DFT results

Crystal, Space group, Functional, Remark, Result
RhSbSe4, C2/m, r2SCAN+rVV10, -, nearest neighbours (Rh–Se) 2.49 Å; nearest neighbours (Sb–Se) 2.64 Å
YBiO3, R3c, r²SCAN, signs depend on the cell's orientation, electrons' part of the Pockels coefficient (r33) -1.10 pm/V; electrons' part of the Pockels coefficient (r13) -1.31 pm/V; electrons' part of the Pockels coefficient (r51) -1.35 pm/V; electrons' part of the Pockels coefficient (r22) -0.62 pm/V